DFT results

Cs2BeO2 (I4/mmm, tetragonal) by DFT (PBEsol) -> lowest optical phonon at the zone centre (negative if imaginary) 46.00 cm⁻¹
Ba2Bi2O2Te3 (C2/m, monoclinic) by DFT (r2SCAN) -> static dielectric constant 41.1
RhAu (I41/amd) by WC -> density of states within about 0.2 eV of the Fermi level 1.225 states/eV per atom, mean Fermi velocity 2.847 10⁵ m/s, spin polarisation near the Fermi level -9.38 %, largest spin moment on one atom 0.815 μB
Mg2CdZnTe4 (Pmm2) by DFT (r2SCAN) -> formation energy -0.80 eV/atom
LaYCo (Immm, orthorhombic), -0.8% [100] uniaxial strain by mTASK -> density of states within about 0.2 eV of the Fermi level 0.675 states/eV per atom
LiTaO3 (P-1, triclinic) by r²SCAN+D3(BJ) -> mean electronic relative permittivity 3.647, long-wavelength refractive index (mean over directions) 1.910; vs experimental value: LiTaO3 (R3c): electronic permittivity 4.5 (single crystal, in the basal plane, 300 K, infrared reflectivity fit), refractive index 2.1834 (single crystal, at 600 nm)
MgPdGa (I4mm, tetragonal) by MACE-MPA-0 (machine-learned potential) -> elastic constant C44 54.72 GPa, Poisson's ratio (Hill average) 0.338
NbNi5 (F-43m, cubic) by PET-OMat-S (machine-learned potential) -> shear modulus (Hill average) 98.03 GPa, Young's modulus (Hill average) 253.6 GPa, elastic constant C11 317.9 GPa, elastic constant C12 148.3 GPa, elastic constant C44 108.0 GPa, Poisson's ratio (Hill average) 0.294
CsNaZn2P2 (P4mm, tetragonal) by DFT (PBEsol) -> mean electron effective mass 0.12 m_e
CaPdGa6 (P4/mmm, tetragonal) by DFT (r2SCAN) -> density of states within about 0.2 eV of the Fermi level 0.242 states/eV per atom
Cu2InAlSe3S (P1) by DFT (LDA) -> mean electron effective mass 0.07 m_e
Al3B2P4Sb (R3m, rhombohedral) by MACE-MPA-0 (machine-learned potential) -> volume 18.1 Å³/atom
HfAl7 (Fm-3m, cubic), lattice parameters set to HfGa7 values by r²SCAN+SOC -> density of states within about 0.2 eV of the Fermi level 0.513 states/eV per atom
SnCSi (Imm2, orthorhombic), under biaxial strain of +2.4% in the (001) plane, other dimensions fixed by DFT (r2SCAN) -> mean distance to the nearest neighbour 2.187 Å, shortest distance from C to its first shell of neighbours 2.058 Å, longest distance from C to its first shell of neighbours 2.267 Å
Rb2SrMgSb2 (P-4m2) by DFT (PBEsol) (remark: without LO-TO splitting) -> highest zone-center phonon frequency 188 cm-1
Ta4Mo (C2/m, monoclinic) by DFT (PBEsol) -> calculated band gap 0.00 eV
Zr3N2 (R-3m, rhombohedral), +2.4% [1-100] uniaxial strain, lateral dimensions fixed by DFT (PBEsol) (remark: without LO-TO splitting) -> highest zone-center phonon frequency 476 cm-1
Ti6ZnGa (Pm-3, cubic) by PET-OMAD-S (machine-learned potential) -> bulk modulus 114 GPa
Na2SrI4 (C2/m) by DFT (PBEsol) -> hole mass (harmonic mean over directions) 1.697 m_e, shear modulus (Hill average) 4.99 GPa, Young's modulus (Hill average) 13.18 GPa, Poisson's ratio (Hill average) 0.321, longitudinal speed of sound in a polycrystal 2.208 km/s
CaBiSe3 (C2/m, monoclinic), lattice parameters set to BaBiSe3 values by WC -> calculated band gap 1.06 eV
clausthalite (PbSe), (110) biaxial strain, ε = -1.2% by DFT (PBEsol) -> density 8.490 g/cm³, mean distance to the nearest neighbour 3.015 Å, shortest distance from Se to its first shell of neighbours 3.015 Å, longest distance from Se to its first shell of neighbours 3.047 Å, strain normal to the (110) plane 0.904 %; vs experimental value: unstrained PbSe (cubic, Fm-3m): density 8.15 g/cm³
K4H3F (I4/mmm) by r²SCAN+D3(BJ) -> hole mass (harmonic mean over directions) 1.249 m_e
AgCu2AsS4 (Pmn21, orthorhombic) by DFT (PBEsol) -> formation energy -0.20 eV/atom
Pd7Cu (Fm-3m, cubic) by PBEsol+SOC -> calculated band gap 0.00 eV